With r2SCAN+U, we obtain for Ca14Ti13H4O38 [Pm] an atomic volume of 11.4 Å³ per atom.
Calculations on GaTiAsO6 [P321] with HSE06 yield an atomic volume of 9.7 Å³ per atom.